Simulation summary

Task: estimate the r2SCAN meta-GGA result for a water molecule taken up intact or as two OH groups by amorphous InGaZnO₄ formed by cooling at 270 kelvin per picosecond (at a site beside a void where it rests at charge 0 as two hydroxyls, with O bonded to Ga at 1.88 Å, In at 2.14 Å, and O bonded to Ga at 1.90 Å, In at 2.24 Å) (remark: a learned potential made the glass; not checked against measurements, and a related check on crystals missed; one site in one model; includes a lasting rearrangement of the glass).
Answer: E(2 OH) − E(intact molecule) -0.41 eV

Q: What does HSE06 hybrid DFT give for one added water molecule (whole or as two hydroxyls) in amorphous In-Ga oxide (In:Ga = 3:1) (at a site beside a void where it rests at charge 0 as two hydroxyls, with O bonded to Ga at 2.17 Å, In at 2.21 Å, In at 2.29 Å, and O bonded to In at 2.16 Å, In at 2.19 Å, In at 2.35 Å) (remark: a learned potential made the glass; not checked against measurements, and a related check on crystals missed; one site in one model)?
A: The E(2 OH) − E(intact molecule) is -1.46 eV.

Task: estimate the r2SCAN meta-GGA result for one added water molecule (whole or as two hydroxyls) in amorphous In-Ga-Zn oxide (In:Ga:Zn = 1:3:6) (at a site beside a void where it rests at charge 0 as two hydroxyls, with O bonded to Zn at 1.95 Å, Zn at 1.99 Å, Ga at 2.29 Å, and O bonded to Zn at 1.95 Å, Zn at 2.02 Å) (remark: a learned potential made the glass; not checked against measurements, and a related check on crystals missed; one site in one model).
Answer: E(2 OH) − E(intact molecule) 0.00 eV

Task: estimate the DD-PBE0 result for one added water molecule (whole or as two hydroxyls) in amorphous In-Ga-Zn oxide (In:Ga:Zn = 3:1:1) (at a site beside a void where it rests at charge 0 as two hydroxyls, with O bonded to Zn at 2.05 Å, In at 2.10 Å, In at 2.53 Å, and O bonded to In at 2.19 Å, In at 2.22 Å, In at 2.33 Å) (remark: a learned potential made the glass; not checked against measurements, and a related check on crystals missed; one site in one model).
Answer: E(2 OH) − E(intact molecule) -0.59 eV